{"compound": "TaNi2Si2", "space_group": "I4/mmm", "method": "WC", "average DOS within approximately ±0.2 eV of the Fermi level [states/eV per atom]": 0.500}
{"compound": "KPt2As2", "space_group": "I4/mmm", "method": "DFT-LDA", "average DOS within approximately ±0.2 eV of the Fermi level [states/eV per atom]": 0.474}
{"compound": "PtAg2", "space_group": "I4/mmm", "method": "r²SCAN", "average DOS within approximately ±0.2 eV of the Fermi level [states/eV per atom]": 0.348, "Fermi-surface average of v_F [10⁵ m/s]": 9.593, "ħω_p (directional average) [eV]": 7.423, "ab-plane unscreened plasma frequency [eV]": 7.908, "intraband plasma energy for polarisation parallel to the c axis [eV]": 6.344, "direction-averaged ρλ [10⁻¹⁶ Ω m²]": 9.136}
{"compound": "Pd2PtIn3", "space_group": "P-3m1", "method": "rev-vdW-DF2", "average DOS within approximately ±0.2 eV of the Fermi level [states/eV per atom]": 0.396}